Computed values

LuAgSeTe (R-3m) was studied in PET-OMat-S (machine-learned potential) (remark: without LO-TO splitting), where its highest zone-center phonon frequency equals 176 cm-1.